crystal, symmetry, functional, result
CuAu2Fe, "P4/mmm, tetragonal", EAM (force field), shear modulus (Hill average) 40.15 GPa; Young's modulus (Hill average) 110.3 GPa; elastic constant C11 226.2 GPa; elastic constant C12 104.2 GPa; elastic constant C13 131.5 GPa; elastic constant C33 149.0 GPa
TaAlPt4, F-43m, EAM (force field), shear modulus (Hill average) 39.68 GPa; Young's modulus (Hill average) 110.9 GPa; elastic constant C11 225.1 GPa; elastic constant C12 157.7 GPa; elastic constant C44 44.24 GPa; Poisson's ratio (Hill average) 0.397
HfAg2Cs2Se3S, "P1, triclinic", MACE-MPA-0 (machine-learned potential), shear modulus (Hill average) 11.88 GPa; Young's modulus (Hill average) 30.04 GPa; highest zone-centre vibration of the computed cell 325.1 cm⁻¹; energy of mixing from Cs2Ag2HfSe4 and Cs2Ag2HfS4 in the C222 structure 0.558 meV/atom; Poisson's ratio (Hill average) 0.264; longitudinal speed of sound in a polycrystal 2.658 km/s
WNbMo3, R3m, MACE-MPA-0 (machine-learned potential), shear modulus (Hill average) 118.6 GPa; Young's modulus (Hill average) 316.2 GPa; elastic constant C11 466.9 GPa; elastic constant C12 229.5 GPa; elastic constant C13 255.6 GPa; elastic constant C33 430.9 GPa
Nb3HfSe6, "R-3, rhombohedral", MACE-MPA-0 (machine-learned potential), shear modulus (Hill average) 26.13 GPa; Young's modulus (Hill average) 65.77 GPa; elastic constant C11 70.83 GPa; elastic constant C12 23.59 GPa; elastic constant C13 33.96 GPa; elastic constant C33 90.08 GPa
Ta2YLaO8, "P2, monoclinic", SevenNet-0+D3(BJ) (machine-learned potential), shear modulus (Hill average) 59.26 GPa; Young's modulus (Hill average) 154.7 GPa; Poisson's ratio (Hill average) 0.305; longitudinal speed of sound in a polycrystal 5.289 km/s; transverse speed of sound in a polycrystal 2.800 km/s; elastic Debye temperature 394.9 K
NiHfSi4, "R-3m, rhombohedral", PET-OMat-S (machine-learned potential), shear modulus (Hill average) 64.39 GPa; Young's modulus (Hill average) 166.2 GPa; elastic constant C11 203.2 GPa; elastic constant C12 106.4 GPa; elastic constant C13 71.05 GPa; elastic constant C33 292.8 GPa
NiZrB4, "Cmmm, orthorhombic", PET-OMat-S (machine-learned potential), shear modulus (Hill average) 149.7 GPa; Young's modulus (Hill average) 370.1 GPa; Poisson's ratio (Hill average) 0.236; longitudinal speed of sound in a polycrystal 8.502 km/s; transverse speed of sound in a polycrystal 4.998 km/s; elastic Debye temperature 795.3 K